Simulation summary

[DFT (r2SCAN)] NaAgMoO4 (sodium silver molybdenum oxide) (space group Pnma): frequency of the highest polar LO mode = 904 cm⁻¹